{"compound": "InTe", "system": "sheet, two layers, turned 180°, Te over Te", "method": "PBE+D3(BJ)", "ionization energy [eV]": 5.2}
{"compound": "HfGeSi4C6", "space_group": "P3m1", "system": "1/1 SL", "method": "GGA-PBE", "atomic volume [Å³ per atom]": 12}
{"compound": "TaNbN2", "space_group": "Imm2", "system": "1/1 SL", "method": "MACE-MPA-0 (machine-learned potential)", "E_f [eV per atom]": -1.0}
{"compound": "NiSn", "space_group": "P6_3/mmc", "method": "optB88-vdW", "calculated energy band gap [eV]": 0.0}
{"compound": "Al6SnAu", "space_group": "P4/nmm", "system": "2 + 2 superlattice", "method": "r²SCAN", "remark": "doubtful: the k-mesh, or the interpolation on it, may be too coarse", "electronic density of states near the Fermi level (within about 0.4 eV) [states/eV per atom]": 0.396}
{"compound": "HfMgZn4", "space_group": "F-43m", "system": "1 + 1 superlattice", "method": "PET-MAD-S 1.6 (machine-learned potential)", "polycrystalline shear modulus in the Voigt-Reuss-Hill approximation [GPa]": 30.70, "VRH Young's modulus [GPa]": 82.36, "frequency of the highest optical mode at Γ in the computed cell [cm-1]": 274.0, "polycrystalline Poisson's ratio ν (Hill average)": 0.341, "polycrystalline P-wave velocity [km/s]": 3.997, "transverse elastic wave velocity in the polycrystal [km/s]": 1.962}
{"compound": "AgAuYTlO4", "space_group": "P3m1", "system": "1 + 1 superlattice", "method": "GGA-PBEsol", "E_f [eV per atom]": -1.4}
{"compound": "ZnPbHg2S2Te2", "space_group": "P3m1", "system": "1/1 SL", "method": "PET-MAD-S 1.6 (machine-learned potential)", "atomic volume [Å³ per atom]": 31}
{"compound": "SrBaHf2O6", "space_group": "P4/mmm", "method": "MACE-MPA-0 (machine-learned potential)", "atomic volume [Å³ per atom]": 15}
{"compound": "molybdenum disulfide", "system": "free-standing 2D crystal, 2L, θ = 180°, S atop Mo", "method": "LDA", "electron affinity χ [eV]": 4.3}
{"compound": "WS2", "system": "sheet, two layers, turned 180°, S over S", "method": "LDA", "binding energy per unit area between the two layers [J/m²]": 0.083}
{"compound": "InAl3As4", "space_group": "Amm2", "method": "CHGNet 0.3.0 (machine-learned potential)", "atomic volume [Å³ per atom]": 25}
{"compound": "BeSiCS", "system": "sheet", "method": "PBE+D3", "remark": "doubtful", "ionization energy [eV]": 4.9}
{"compound": "GeBi2Te4", "system": "free-standing 2D crystal, bilayer, 0° twist, Te atop Te", "method": "rev-vdW-DF2", "unit-cell parameter a [Å]": 4.333, "mean NN distance [Å]": 3.038, "thickness between the outermost atoms [Å]": 26.00, "distance between the centres of the two layers [Å]": 14.92}
{"compound": "In2Ga2Sb3P", "space_group": "P-42m", "system": "2 + 2 superlattice", "method": "r²SCAN", "density [g/cm3]": 5.385, "mean NN distance [Å]": 2.591, "unit-cell parameter a [Å]": 6.164, "lattice parameter c [Å]": 12.42, "average distance from In to its 4 nearest neighbors [Å]": 2.743, "average distance from Ga to its 4 nearest neighbors [Å]": 2.617}
{"compound": "Cd3ZnS2TeSe", "space_group": "Pm", "system": "2/2 SL", "method": "Stillinger-Weber (force field)", "atomic volume [Å³ per atom]": 26}